{"formula": "gaseous NHF", "case": "name: fluorohydridonitrogen", "xc": "PBE0-D3(BJ)//ωB97X-D3(BJ)", "remark": "not checked against measurements; a ground state's spin is unsure", "adiabatic ionization energy (AIE) [eV]": 11.73}
{"formula": "gas-phase reaction Si(OMe)3(OiPr) → Si(OMe)3 + OiPr", "xc": "PBE0-D3(BJ)", "r(Si-O), leaving ligand, reactant geometry [angstrom]": 1.622, "total Wiberg-Mayer bond index to the leaving ligand": 0.78, "relaxed force constant of the dissociating bond [N/m]": 501, "Σq_Bader over the atoms of the leaving ligand, reactant state [e]": -0.81, "D_e (frozen fragment geometries) [kJ/mol]": 522}
{"formula": "ring opening of adsorbed cyclo[CCCHCHCH] to adsorbed CHCHCHCC on Si-terminated CoSi2(111)", "xc": "rev-vdW-DF2", "remark": "not checked against measurements", "surface reaction energy ΔE, each adsorbate in its own cell [eV]": 0.66}
{"formula": "InGaZnO4 (indium gallium zinc oxide)", "sg": "P2/m, #10", "case": "W–H defect pair (W_In–H_i), with its cations ordered, on the In site with 6 O neighbours at a mean 2.19 Å, net spin 1 μB at charge +3 and 2 μB at charge +2", "xc": "HISS + one-dimensional multiphonon theory with HSE06 coupling", "remark": "the pair isn't bound at some charges; from an extrapolated curve; other routes probably dominate; such values missed their lab check badly, and real capture can be far faster", "direct multiphonon-emission cross section for conduction-band electron capture at 300 K, q = +3 [cm²]": 6e-16}
{"formula": "Ag in place of one Si atom 0.6 Å below the Ni-terminated δ-Ni2Si(100) surface", "case": "axes b < a < c", "xc": "RPBE on rescaled rev-vdW-DF2 geometries", "remark": "the same calculation in rev-vdW-DF2 missed its lab check on pure metals; the clean slab may be magnetic", "substitution energy E_sub (Ag on the Si site, elemental solid reference states) [eV]": 2.25}
{"formula": "conversion of Si(NH2)(NHSiH3)3 and H2O to NH3 and Si(OH)(NHSiH3)3 in an aqueous medium", "case": "undissociated molecules at 1 mol/L in pure water, no explicit solvent", "xc": "LC-ωPBE-D3(BJ)/SMD//B3LYP-D4", "remark": "checked against only a few measurements", "Gibbs free energy of reaction at 25 °C [kJ/mol]": -47.5}
{"formula": "β-Si3N4(0001) with 6.0 NH2 and 6.0 NH per nm²", "case": "etch step (*N)ZrF3 + HF(g) → *NH + ZrF4(g) (HF breaking the last Zr-N back bond; once the site has reacted with 2 HF; Zr in place of the reacting Si atom; the site also has a dative bond to *NH2), 1.50 nm² cell", "xc": "HSE06-D3(BJ)//r2SCAN+rVV10 with a ωB97M-V cluster correction", "remark": "not checked against measurements", "E(separated products) − E(separated reactants) [eV]": 0.52, "final-state energy relative to the separated reactants (products still adsorbed) [eV]": -1.53, "energy required to desorb the volatile reaction product [eV]": 2.05}
{"formula": "Mo3Si (molybdenum silicide)", "sg": "Pm-3n, #223", "case": "Mo_Si antisite paired with an Si interstitial, lowest such form found", "xc": "RPBE + dilute-defect thermodynamics with r2SCAN vibrations", "remark": "not checked against measurements", "base-10 logarithm of the equilibrium number of defects per lattice site at 400 °C in the stoichiometric compound": -45.6, "log10 c_eq (per lattice site) at 400 °C, Mo-rich by 0.2 at.%": -43.5, "log10 c_eq (per lattice site) at 400 °C, Si-rich by 0.2 at.%": -47.6}
{"formula": "the aqueous conversion of [Sr(C6H4O2)(H2O)6] (distorted dodecahedral, singlet, ligand bound by 2 phenolic O) to [Sr(C6H4O2)(H2O)7] (capped square antiprismatic, singlet, ligand bound by 2 phenolic O)", "case": "balanced by liquid water; ligand, in any protonation state: catecholate", "xc": "ωB97M-V/SMD//B3LYP-D4 with no outer waters", "remark": "not checked against measurements", "standard Gibbs free energy change at 25 °C [kJ/mol]": 3.7}
{"formula": "one Ta atom on free-standing pristine monolayer 1H-MoS2", "xc": "HSE06+rVV10 on r2SCAN+rVV10 geometries", "remark": "not checked against measurements; a lower state that displaces an atom of the sheet isn't counted", "penetration barrier through the sheet from the most stable site [eV]": 1.96}
{"formula": "gas-phase H⁺ formation via e⁻ + SiH → Si + H⁺ + 2e⁻", "xc": "ωB97M-V//ωB97X-D3(BJ)", "remark": "not checked against measurements", "thermochemical threshold at 0 K [eV]": 16.55}
{"formula": "hole-induced peroxide defect (self-trapped holes, net charge +2) in amorphous In-Ga-Zn oxide of atomic ratio In:Ga:Zn = 1:1:4", "case": "on atoms within a few Å of an O site at the top of the valence band, originally bonded to Zn at 1.90 Å, Zn at 2.00 Å, Zn at 2.04 Å, Zn at 2.05 Å", "xc": "HSE06 (relaxed in HSE06)", "remark": "a learned potential made the glass; not checked against measurements, and a related check on crystals missed; one site in one model; includes a lasting rearrangement of the glass", "(0/2+) charge transition level below the CBM [eV]": 1.63, "(1+/2+) charge transition level below the CBM [eV]": 1.23, "(0/2+) charge transition level above the VBM [eV]": 0.80, "(1+/2+) charge transition level above the VBM [eV]": 1.21}
{"formula": "In-Ga-Zn oxide (amorphous, 2:1:3 metal atomic ratio)", "case": "O atom (bonded to 2 Ga and 2 Zn; 2.80 Å from the defect) at interstitial H (charge +1; as a hydroxyl; nearest metals Zn at 2.3 Å, In at 2.3 Å, Zn at 2.4 Å, Ga at 2.7 Å and Zn at 3.0 Å)", "xc": "r²SCAN", "remark": "such values missed their lab check; a learned potential made the glass", "¹⁷O quadrupolar coupling constant C_Q [MHz]": 2.33, "EFG asymmetry parameter η": 0.50}
{"formula": "hydroxylated anatase TiO2(001), with 4.7 terminal OH per nm², after replacing 3.1 OH per nm² by F", "case": "1.28 nm² cell", "xc": "HSE06//r2SCAN+rVV10", "remark": "a rebuilt layer, which a real surface needn't reach", "shift of the vacuum level from the unmodified surface, relative to the potential deep in the slab [eV]": 0.68}
{"formula": "CH3C(C)CH on Ru(10-15)", "xc": "rev-vdW-DF2", "remark": "this method missed its lab check", "formation energy w.r.t. CH4(g) + H2(g) [eV]": 2.42}
{"formula": "tetragonal (P42/nmc) ZrO2", "case": "clamped to the polar phase's (101) plane at -1% biaxial strain, in its own lowest orientation", "xc": "HSE06 on r2SCAN+rVV10 geometries", "remark": "not checked against measurements", "computed band-gap energy [eV]": 5.73}